DFT results

compound & case & functional & remark & energy of the transition state less that on the clean surface, both relative to the gas [eV] \\
\hline
reaction Ru(CH3)Cp(CO)2* → Ru(cyclo[CCHCHCHCH])(CH3)(CO)2* + H* on Ru(0001) precovered with 1.9 (Cp) per nm² & 1.59 nm² surface supercell & optB88-vdW//rev-vdW-DF2 & the same calculation in rev-vdW-DF2 missed its lab check on clean surfaces' barriers; the clean surface's value is doubtful & 0.04 \\
surface step (CH3)2NNH2* → N(CH3)2* + NH2* on Mo (110) precovered by 1.7 C6H5C2H5 per nm² & 1.75 nm² cell, PhEt: ethylbenzene & r2SCAN+rVV10//rev-vdW-DF2 & the same calculation in rev-vdW-DF2 missed its lab check on clean surfaces' barriers; the search may have missed a lower arrangement of the layer; the clean surface's cell may differ in width & 0.60 \\
the reaction HCOOH* → HCOO* + H* on Rh(111) precovered with 2.5 Me-amd per nm² & 1.57 nm² cell, Me-amd: N,N'-dimethylacetamidinate & rev-vdW-DF2 & this method missed its lab check on clean surfaces' barriers; the clean surface's value is doubtful; the clean surface's cell may differ in width & -0.13 \\
decomposition Si$_3$H$_8$* → SiH$_3$SiH$_2$* + SiH$_3$* at 0.6 iPr-dad nm⁻² precoverage on Co/Si-terminated CoSi(100) & 1.56 nm² cell, iPr-dad: 1,4-diisopropyl-1,4-diazabutadiene & rev-vdW-DF2 & this method missed its lab check on clean surfaces' barriers; the clean surface's value is doubtful; the clean surface's cell may differ in width & -0.07 \\
splitting of adsorbed O$_2$ into 2 adsorbed oxygen atoms on the iridium (111) surface carrying 1.9 cyclopentadienyl groups per square nanometer & 1.61 nm² surface supercell & RPBE//rev-vdW-DF2 & the layer has a lower arrangement that the search missed; the clean surface's cell may differ in width & -0.12 \\
bond cleavage in SiH$_2$Cl$_2$* giving SiH$_2$Cl* + Cl* on Si-terminated C54-TiSi$_2$(111) after preadsorption of 15.4 F atoms nm⁻² & 1.36 nm² surface supercell & r2SCAN+rVV10//rev-vdW-DF2 & the same calculation in rev-vdW-DF2 missed its lab check on clean surfaces' barriers; the layer has a lower arrangement that the search missed; the surface itself rearranges; counts from the reactant's rearranged layer; may include a further rebuilding of the surface; it binds differently on the clean surface; the clean surface's value is doubtful & 1.51 \\
reaction AlH(CH3)2* → Al(CH3)2* + H* on Al-terminated γ-TiAl(110) precovered with 7.3 I per nm² & 1.37 nm² surface supercell & RPBE//rev-vdW-DF2 & the layer has a lower arrangement that the search missed; the surface itself rearranges; counts from the reactant's rearranged layer; the search may have missed a lower arrangement of the layer; may include a further rebuilding of the surface; the barrier may be too low, as DFT didn't follow the whole path; it binds differently on the clean surface & 1.01 \\
the reaction SiH3CH3* → SiH2CH3* + H* on Si-terminated tetragonal WSi2(112) precovered with 4.0 N(CH3)2 per nm² & 1.24 nm² cell & r2SCAN+rVV10//rev-vdW-DF2 & the same calculation in rev-vdW-DF2 missed its lab check on clean surfaces' barriers; it binds differently on the clean surface & 0.51 \\
the reaction SiH2I2* → SiH2I* + I* on Si-terminated IrSi(011) (axes b < a < c) precovered with 8.9 Cl per nm² & 1.57 nm² cell & rev-vdW-DF2 & this method missed its lab check on clean surfaces' barriers; DFT didn't follow the whole path; it binds differently on the clean surface; the clean surface's value is doubtful & 0.75 \\
the reaction SiCl4* → SiCl3* + Cl* on Si-terminated tetragonal MoSi2(112) precovered with 5.6 I per nm² & 1.24 nm² cell & rev-vdW-DF2 & this method missed its lab check on clean surfaces' barriers; the barrier may be too high, as the path starts above the reactants' lowest state; the surface itself rearranges; the layer rearranges into a higher form than its reference, and a lower one may exist; the search may have missed a lower arrangement of the layer; it binds differently on the clean surface & 1.42 \\
the reaction SiCl4* → SiCl3* + Cl* on Ni/Si-terminated NiSi(111) precovered with 1.9 (Cp) per nm² & 1.54 nm² cell & rev-vdW-DF2 & this method missed its lab check on clean surfaces' barriers; the saddle is mainly another motion than the bond's breaking; the clean surface's cell may differ in width & -0.19 \\
dissociation of CH$_3$CH(CH$_2$)CH$_3$* into CH$_3$C(CH$_2$)CH$_3$* and H* on the Al-terminated θ-CuAl$_2$(001) surface precovered with 8.2 N atoms/nm² & 1.46 nm² surface supercell & r2SCAN+rVV10//rev-vdW-DF2 & the same calculation in rev-vdW-DF2 missed its lab check on clean surfaces' barriers; the layer has a lower arrangement that the search missed; the surface itself rearranges; the layer rearranges into a higher form than its reference, and a lower one may exist; the search may have missed a lower arrangement of the layer; may include a further rebuilding of the surface & -0.34 \\